r²SCAN predicts that tetragonal Ag2InGaS4 (I-4, no. 82) has a c_V(298 K) of 0.347 J/(g K). GGA-PBEsol predicts that orthorhombic FePd3Pt2 (Cmmm, no. 65) has an electrical resistivity at 300 K of 7.1 μΩ-cm. r2SCAN+U predicts that rhombohedral CaNi(CO3)2 (R-3, no. 148) has a mean on-site force constant Φ_ii of Ca of 127 N/m, a mean on-site force constant Φ_ii of Ni of 191 N/m, a mean on-site force constant Φ_ii of C of 899 N/m and a mean on-site force constant Φ_ii of O of 405 N/m. HSE06+SOC gives conduction-band electrons in phase III KNO3 a Seebeck coefficient (1e+18 cm⁻³ doping, 900 K) of -768 μV/K, a Seebeck coefficient (1e+19 cm⁻³ doping, 900 K) of -570 μV/K, a Seebeck coefficient (1e+20 cm⁻³ doping, 900 K) of -372 μV/K and a Seebeck coefficient (1e+21 cm⁻³ doping, 900 K) of -181 μV/K. r2SCAN+rVV10 gives RhGeTe3 (R-3) a vibrational contribution to the free energy at 50 K of 26 meV per atom, a vibrational contribution to the free energy at 100 K of 20 meV per atom, a vibrational contribution to the free energy at 200 K of -3 meV per atom, a vibrational contribution to the free energy at 298 K of -37 meV per atom, a vibrational contribution to the free energy at 600 K of -185 meV per atom and a vibrational contribution to the free energy at 1000 K of -442 meV per atom. r²SCAN gives tetragonal Ba2Ag2SeSF2 (P4mm, no. 99) a highest electromechanical coupling k² in the thickness-shear mode of 0.1 %, a largest effective e_31 of a substrate-clamped film of 0.08 C/m² and a max. energy harvesting FoM of 0.05 GPa. r²SCAN gives MnSiON (Pca21) (remark: has imaginary modes; without LO-TO splitting) a maximum zone-center phonon frequency (no LO-TO splitting) of 859 cm-1. HSE gives MoO3-II (P21/m, no. 11) an ε_∞ of 4.68, an optical index n of 2.16, a birefringence magnitude of 0.295, a sub-gap reflectivity R of 0.135 and an α_el of 6.50 Å³ per formula unit. In experiments on MoO3 (Pnma), the electronic permittivity is 5.7 and the refractive index is 2.3. HSE06+SOC predicts that holes in Cd2P2O7 (P-1) has a Seebeck coefficient (1e+18 cm⁻³ doping, 900 K) of 789 μV/K, a Seebeck coefficient (1e+19 cm⁻³ doping, 900 K) of 591 μV/K, a Seebeck coefficient (1e+20 cm⁻³ doping, 900 K) of 393 μV/K and a Seebeck coefficient (1e+21 cm⁻³ doping, 900 K) of 198 μV/K. r2SCAN+SOC gives conduction-band electrons in hexagonal LiMnO4·3H2O (P63mc, no. 186) (remark: The electrons are so heavy that they may hop rather than move in bands, which the calculation assumes) a Seebeck coefficient (1e+18 cm⁻³ doping, 300 K) of -860 μV/K, a Seebeck coefficient (1e+19 cm⁻³ doping, 300 K) of -662 μV/K, a Seebeck coefficient (1e+20 cm⁻³ doping, 300 K) of -464 μV/K and a Seebeck coefficient (1e+21 cm⁻³ doping, 300 K) of -268 μV/K. r²SCAN gives rhombohedral MgIn2TiO6 (R3, no. 146) a computed electronic band gap E_g in the nonpolar reference state of 3.26 eV. r2SCAN+SOC gives holes in monoclinic C2H6BaN8O4 (C2/c, no. 15) (remark: The holes are so heavy that they may hop rather than move in bands, which the calculation assumes) a Seebeck coefficient (1e+18 cm⁻³ doping, 900 K) of 807 μV/K, a Seebeck coefficient (1e+19 cm⁻³ doping, 900 K) of 609 μV/K, a Seebeck coefficient (1e+20 cm⁻³ doping, 900 K) of 410 μV/K and a Seebeck coefficient (1e+21 cm⁻³ doping, 900 K) of 212 μV/K. r2SCAN+U gives Mg2VO3 (Immm) (at 300 K) a size of cubic forces relative to harmonic forces in per cent for classical thermal motion of 14, a four-phonon percentage of the total scattering rate of heat-carrying phonons of 7 and an off-diagonal contribution to lattice thermal conductivity in percent of 1. r2SCAN+U predicts that triclinic MgVF6 (P-1, no. 2) (remark: without LO-TO splitting) has a maximum zone-center phonon frequency (no LO-TO splitting) of 661 cm-1. r2SCAN+rVV10 gives orthorhombic K2PtAs2 (Cmcm, no. 63) (T = 300 K) an ω at 50% κ_ph accumulation of 21 cm-1 and an ω at 90% κ_ph accumulation of 96 cm-1. r²SCAN predicts that Ca4Ti3O10 (Pbca) has an ε_∞ of 5.07, an ionic contribution to the dielectric constant of 190, an optical index n of 2.25, a birefringence magnitude of 0.035, a sub-gap reflectivity R of 0.148 and an α_el of 27.3 Å³ per formula unit. r²SCAN predicts that chalcopyrite ZnSiP2 (I-42d) (at 600 K) has a phonon thermal conductivity of 12 W/m-K, a k_L (no isotope scattering) of 12 W/m-K, a lattice thermal conductivity at a grain size of 100 nm of 4.7 W/m-K, a lattice thermal diffusivity (D_lat) of 5.9 mm²/s, an isochoric volumetric heat capacity of 2.09 MJ/(m³ K) and a specific-heat-weighted anharmonic phonon linewidth in percent of frequency of 1.4. r2SCAN+rVV10 predicts that PtGeS4 (C2/m) (at 600 K) has a single-grain lattice thermal conductivity κ_l (a axis, 100 nm grain) of 0.97 W/m-K, a single-grain lattice thermal conductivity κ_l (b axis, 100 nm grain) of 10 W/m-K and a κ_L ∥ c (within one 100 nm grain) of 9.3 W/m-K. r²SCAN gives CdBeSe2 (I-42d) an E_above_hull of 29 meV per atom, an E_coh of 3.30 eV atom⁻¹ and a crystallographic density D_x of 5.23 g/cm3. r²SCAN gives Ca3(BO3)2 (R-3c) (at 300 K) a κ_lat (a axis) of 2.1 W/m-K, a lattice thermal conductivity along the b axis of 2.1 W/m-K and a κ_ph ∥ c of 2.0 W/m-K. r²SCAN gives rhombohedral Ba4PtO6 (R-3c, no. 167) an rms vibrational amplitude of barium in the c direction at 298 K of 0.088 Å, a √⟨u_⊥c²⟩ of Ba at 298 K of 0.091 Å, an rms vibrational amplitude of platinum in the c direction at 298 K of 0.063 Å, a √⟨u_⊥c²⟩ of Pt at 298 K of 0.066 Å, an rms vibrational amplitude of oxygen in the c direction at 298 K of 0.090 Å and a √⟨u_⊥c²⟩ of O at 298 K of 0.094 Å. r2SCAN+SOC gives rhombohedral MgIn2Se2S2 (R-3m, no. 166) a S_undoped(900 K) of -760 μV/K. r²SCAN gives stranskiite (CuZn2(AsO4)2) a high-frequency edge of the phonon DOS of 915 cm-1, a highest longitudinal-optic mode frequency at the Brillouin zone centre of 905 cm-1, a first moment of the normalized phonon density of states of 384 cm-1, a Debye temperature from the mean phonon frequency of 737 K, a width of the largest phonon bandgap of 174 cm-1 and a vibrational energy at 0 K of 71.5 meV per atom. r2SCAN+U and HSE06 predicts that gillespite I (BaFeSi4O10) has an ε_∞ of 2.56, an ionic contribution to the dielectric constant of 4.00, an optical index n of 1.60, a birefringence magnitude of 0.009, a sub-gap reflectivity R of 0.053 and an α_el of 18.8 Å³ per formula unit. As measured, BaFeSi4O10 (P4/ncc) has a refractive index of 1.62 (gillespite, at 589 nm, in the basal plane, synthetic) and a size of the birefringence of 0.002 (gillespite, single crystal, at 589 nm). r2SCAN+U and HSE06 predicts that tetragonal MgNiPdF6 (P42nm, no. 102) has an ε_∞ of 2.46, an ionic contribution to the dielectric constant of 2.79, an optical index n of 1.57, a birefringence magnitude of 0.043, a sub-gap reflectivity R of 0.049 and an α_el of 8.44 Å³ per formula unit. r²SCAN gives triclinic K2MgMo2O8·2H2O (P-1, no. 2) (T = 300 K) a κ_lat (a axis) of 2.0 W/m-K, a lattice thermal conductivity along the b axis of 1.7 W/m-K and a κ_ph ∥ c of 1.6 W/m-K. r2SCAN+SOC predicts that holes in hexagonal RbCd(CO3)F (P-6c2, no. 188) (remark: The holes are so heavy that they may hop rather than move in bands, which the calculation assumes) has a Seebeck coefficient (1e+18 cm⁻³ doping, 300 K) of 859 μV/K, a Seebeck coefficient (1e+19 cm⁻³ doping, 300 K) of 661 μV/K, a Seebeck coefficient (1e+20 cm⁻³ doping, 300 K) of 462 μV/K and a Seebeck coefficient (1e+21 cm⁻³ doping, 300 K) of 262 μV/K. HSE06+SOC predicts that conduction-band electrons in tetragonal Ba3In2O5Cl2 (I4/mmm, no. 139) has a Seebeck coefficient (1e+18 cm⁻³ doping, 600 K) of -455 μV/K, a Seebeck coefficient (1e+19 cm⁻³ doping, 600 K) of -262 μV/K and a Seebeck coefficient (1e+20 cm⁻³ doping, 600 K) of -99 μV/K. r2SCAN+rVV10 and r2SCAN gives Ba2MgHfS5 (Cmc21) a highest longitudinal piezoelectric constant e of 0.55 C/m², a maximum longitudinal piezoelectric coefficient d_33* of 11.2 pC/N, a max. piezo charge constant d (shear mode) of 11.0 pC/N, an absolute value of the hydrostatic piezoelectric modulus d_h of 5.4 pC/N, a largest longitudinal piezoelectric voltage constant of 92.6 mV m/N and a max. thickness-mode k² of 3.8 %. HSE gives trigonal SrCo2F6 (P-31m, no. 162) an ε_∞ of 2.15, an optical index n of 1.47, a birefringence magnitude of 0.034, a sub-gap reflectivity R of 0.036 and an α_el of 8.54 Å³ per formula unit. r²SCAN predicts that orthorhombic Mg3MoN3 (Cmcm, no. 63) (T = 600 K) has a single-grain lattice thermal conductivity κ_l (a axis, 100 nm grain) of 3.6 W/m-K, a single-grain lattice thermal conductivity κ_l (b axis, 100 nm grain) of 2.9 W/m-K and a κ_L ∥ c (within one 100 nm grain) of 3.5 W/m-K. r²SCAN gives orthorhombic LiCdPO4 (Pna21, no. 33) an rms vibrational amplitude of P in the a direction at 298 K of 0.079 Å, a r.m.s. amplitude of vibration of phosphorus parallel to the b axis at 298 K of 0.075 Å, an rms vibrational amplitude of phosphorus in the c direction at 298 K of 0.080 Å, an rms vibrational amplitude of O in the a direction at 298 K of 0.101 Å, a r.m.s. amplitude of vibration of oxygen parallel to the b axis at 298 K of 0.094 Å and an rms vibrational amplitude of oxygen in the c direction at 298 K of 0.103 Å.